First-principles data

* AlPt2Co3 (space group P4/mmm): r2SCAN+rVV10 density of states within about 0.2 eV of the Fermi energy 0.515 states/eV per atom, near-EF spin polarization -39.90 %, largest on-site spin moment 2.214 Bohr magnetons
* (100)-oriented CuLa3 surface (space group Pnma), slab thickness = 7.0 Å: r2SCAN+SOC density of states within about 0.2 eV of the Fermi energy 1.307 states/eV per atom